| crystal | system | method | remark | result |
|---|---|---|---|---|
| amorphous HfO2 with 6.7 OH per nm² | reaction Hf(NMe2)4 → HfC8H24N4(H)* (in which the surface's O-H bond parts, with what it took from the surface in brackets; Hf(NMe2)4 = tetrakis(dimethylamido)hafnium) at a full inhibitor layer of 1,2-ethanedithiol (bound by ethanedithiol + OH* → C2H5S2* + H2O; 3.3 per nm²), 1.19 nm² cell | rev-vdW-DF2//r2SCAN+rVV10 | not checked against measurements; one patch of a glass that a learned potential made | ETS relative to the separated reactants -0.20 eV; surface reaction barrier starting from the adsorbed state 0.49 eV |
| clean Cu(111) | reaction HfCp(NMe2)3 → Hf(C5H5)(NMe2)2* + NMe2* (HfCp(NMe2)3 = (cyclopentadienyl)tris(dimethylamido)hafnium) at a full inhibitor layer of octylphosphonic acid (bound by OctPO3H2 → PC8H18O3* + ½ H2; 5.4 per nm²), 1.48 nm² cell | r2SCAN+rVV10 | not checked against measurements; a structure isn't fully relaxed; a surface atom is drawn up, over an unknown barrier; from a constrained structure, not a true saddle; its electronic state is in doubt | ETS relative to the separated reactants 3.84 eV; surface reaction barrier starting from the adsorbed state 4.40 eV; change in transition-state energy on inhibition, inhibited minus uninhibited, most favourable site on each surface 4.61 eV |
| clean Ru(0001) | reaction [C9H15N2]* + Hf(NMe2)4 → NMe2* + [C9H15N2]Hf(NMe2)3* (Hf(NMe2)4 = tetrakis(dimethylamido)hafnium) at a full inhibitor layer of 1,3-diisopropylimidazol-2-ylidene (bound by IiPr → C9H15N2* + ½ H2; 1.9 per nm²), 1.57 nm² cell | optB88-vdW//r2SCAN+rVV10 | not checked against measurements; from a constrained structure, not a true saddle | ETS relative to the separated reactants 3.46 eV; surface reaction barrier starting from the adsorbed state 4.41 eV |
| clean W(110) | reaction HfCp2Cl2 → C10H9Cl2Hf* + H* (by C-H scission; HfCp2Cl2 = dichlorobis(cyclopentadienyl)hafnium) at a full inhibitor layer of butanethiol (bound by BuSH → C4H9S* + ½ H2; 6.1 per nm²), 1.48 nm² cell | rev-vdW-DF2//r2SCAN+rVV10 | not checked against measurements; from a constrained structure, not a true saddle; the inhibitors move aside, over an unknown barrier | ETS relative to the separated reactants 6.96 eV; surface reaction barrier starting from the adsorbed state 7.29 eV; change in transition-state energy on inhibition, inhibited minus uninhibited, most favourable site on each surface 8.83 eV |
| pristine (100) surface of TiN | reaction Ru(acac)2(CO)2 → C12H13O6Ru* + H* (by C-H scission, with the H going to the surface's N; Ru(acac)2(CO)2 = bis(acetylacetonato)dicarbonylruthenium) at a full inhibitor layer of butanethiol (bound by BuSH → C4H9S* + ½ H2; 5.6 per nm²), less one molecule per cell,, 1.78 nm² cell | rev-vdW-DF2//r2SCAN+rVV10 | not checked against measurements; from a constrained structure, not a true saddle; the reference layer relaxed to a lower form | ETS relative to the separated reactants 4.52 eV; change in transition-state energy on inhibition, inhibited minus uninhibited, most favourable site on each surface 6.05 eV |
| a-SiO₂ with an OH site density of 4.1 sites/nm² | reaction O-H* + Cu(dmap)2 → O-Cu(dmap)* + Hdmap (Cu(dmap)2 = bis(1-dimethylamino-2-propoxo)copper) at a full inhibitor layer of (dimethylamino)trimethylsilane (bound by SiMe3(NMe2) + H* → SiC3H9* + C2H7N; 2.8 per nm²), less one molecule per cell,, 1.45 nm² cell | r2SCAN+rVV10 | not checked against measurements; an unconfirmed saddle; one patch of a glass that a learned potential made; the slab has a lower form | ETS relative to the separated reactants -0.23 eV; surface reaction barrier starting from the adsorbed state 0.88 eV |
| a-Al₂O₃ with an OH site density of 7.2 sites/nm² | reaction O-H* + MoO2(acac)2 → O-MoO2(acac)* + Hacac (MoO2(acac)2 = bis(acetylacetonato)dioxomolybdenum) at a full inhibitor layer of (dimethylamino)trimethylsilane (bound by SiMe3(NMe2) + H* → SiC3H9* + C2H7N; 2.7 per nm²), 1.11 nm² cell | optB88-vdW//r2SCAN+rVV10 | not checked against measurements; from a constrained structure, not a true saddle; one patch of a glass that a learned potential made; the slab has a lower form; the true top may be higher | ETS relative to the separated reactants 0.08 eV; surface reaction barrier starting from the adsorbed state 1.25 eV |